Simulation summary

[optPBE-vdW] AsBi6Sb2Sn3 [C2/m] (remark: doubtful: the cell and its end members may not have kept one structure): energy of mixing from SnBi2Sb and SnBi2As in the R-3m structure = 3.119 meV/atom